A15 NiV$_{3}$, Sb dopant on a Ni site, 1/8 substitution | DFT-r2SCAN | density of states within about 0.4 eV of the Fermi level 1.207 states/eV per atom
GaMn$_{6}$V$_{5}$ in C2/m, Sn dopant on a vanadium site (site 2 of 3), 1/10 substitution | r2SCAN+rVV10 (remark: doubtful) | density of states within about 0.4 eV of the Fermi level 0.450 states/eV per atom | spin polarisation near the Fermi level 15.02 % | net spin moment of the cell 15.09 μB | largest spin moment on one atom 3.280 μB
SrLaNiO4 in Cmcm | BLYP | density of states within about 0.4 eV of the Fermi level 0.188 states/eV per atom
Mg2Pd3Cu3 in Pmmm, neutral Cu vacancy (next to 4 Cu, 4 Mg and 4 Pd), 32-atom cell | r2SCAN+D3(BJ)-ATM | density of states within about 0.4 eV of the Fermi level 0.258 states/eV per atom